Simulation summary

We ran DFT-r2SCAN on hexagonal CuBa2LiP2 (No. 187) and found that its hole effective mass (harmonic mean over directions) is 0.225 m₀.
When orthorhombic Al4AuPtBa2 (No. 38) is calculated with DFT-PBEsol, the lowest zone-center optical phonon frequency (negative if imaginary) is 60.26 cm^-1.